La₄Sn₃PbO₄ (I4mm) was studied in PBEsol, where its formation energy per atom equals -2.23 eV atom⁻¹.
GaAs (P4₂/mnm) was studied in PET-OMat-S+D3(BJ) (machine-learned potential), where its formation energy per atom equals -0.20 eV atom⁻¹. As measured, GaAs (F-43m) has a formation enthalpy of -71 kJ/mol (298 K).
Within PBEsol, KCaClBr₂ (Cmcm) is found to have a formation energy per atom of -2.16 eV atom⁻¹.
Within N12, low-temperature orthorhombic La₂NiO₄ (remark: doubtful: it includes the strain energy of another functional's geometry) is found to have a formation energy per atom of -2.62 eV atom⁻¹.